Simulation summary

## an extra N atom in amorphous Ru70Ta30, in one cell, at the most stable site, with nearby atoms Ta 2.05, Ta 2.09, Ru 2.10, Ta 2.13, Ru 2.14 Å away
DFT (r2SCAN) results
remark: a learned potential made the glass
ν_min of the three N modes (host fixed): 382 cm⁻¹
intermediate of the three vibrational eigenfrequencies of the N atom in a static host: 538 cm⁻¹
highest of the three normal-mode frequencies of nitrogen in a rigid host: 630 cm⁻¹

## interstitially dissolved N in the subsurface region of TiSi(210) terminated by Si and Ti, axes b < c < a, the most weakly bound atom of an adsorbed layer of 10.3 N atoms/nm² (10 per cell), with the others left on the surface, most stable site 2.15 to 4.3 Å deep
rev-vdW-DF2 results
remark: the layer reconstructs the surface, and other reconstructions may be lower
N local vibrational mode (LVM) frequency, lowest of three, host frozen: 336 cm⁻¹
N vib. freq. (fixed host, 2nd highest of 3 modes): 460 cm⁻¹
highest of the three N normal-mode frequencies in a rigid host: 623 cm⁻¹

## adatom of nitrogen on the (100)-oriented copper surface, N coverage 5.1 atoms/nm² (3 per cell), most weakly bound adatom at its most stable site, the rest staying adsorbed
rev-vdW-DF2 results
remark: metastable, as a structure with two adatoms bonded lies lower
N local vibrational mode (LVM) frequency, lowest of three, host frozen: 212 cm⁻¹
N vib. freq. (fixed host, 2nd highest of 3 modes): 514 cm⁻¹
highest of the three N normal-mode frequencies in a rigid host: 754 cm⁻¹

## an extra N atom in amorphous Mo2C, in one cell, at the highest saddle of the easiest endless path, with nearby atoms Mo 1.95, Mo 1.96, Mo 2.03, Mo 2.17 Å away
DFT (r2SCAN) results
remark: a learned potential made the glass; no mode is imaginary here, as the unstable one also moves the host
ν_min of the three N modes (host fixed): 408 cm⁻¹
intermediate of the three vibrational eigenfrequencies of the N atom in a static host: 569 cm⁻¹
highest of the three normal-mode frequencies of nitrogen in a rigid host: 749 cm⁻¹